DFT results

Measurements on Ba5Nb4O15 (P-3m1) find a band gap of 3.85 eV (layered perovskite). Within DD-r²SCANH, hexagonal perovskite Ba<sub>5</sub>Nb<sub>4</sub>O<sub>15</sub> is found to have a calculated largest energy gap near the Fermi level of 4.769 eV and a calculated energy gap between occupied and unoccupied states of 4.769 eV.